{"compound": "Al₃Ru₂", "space_group": "I4/mmm, No. 139", "system": "Nb dopant on a Ru site (NbRu), on 1 of 10 sublattice sites", "method": "DFT-PBEsol", "DOS near EF (about ±0.4 eV) [states/eV per atom]": 0.311}
{"compound": "Zn₂Au₃Sr", "space_group": "P6/mmm, No. 191", "system": "Li dopant on a Zn site (LiZn), dopant: Li, 16.7%", "method": "DFT-r2SCAN", "DOS near EF (about ±0.4 eV) [states/eV per atom]": 0.373}
{"compound": "MoAs₂", "space_group": "C2/m, No. 12", "method": "MS0", "DOS near EF (about ±0.4 eV) [states/eV per atom]": 0.358}
{"compound": "Ta5MoMn2Ga4C4", "space_group": "Cm", "system": "close pair", "method": "DFT-HSE06", "DOS near EF (about ±0.4 eV) [states/eV per atom]": 0.294, "spin polarization near the Fermi level [%]": -17.94, "net spin magnetisation per cell [Bohr magnetons]": 11.48, "maximum site-projected spin moment [Bohr magnetons]": 2.973}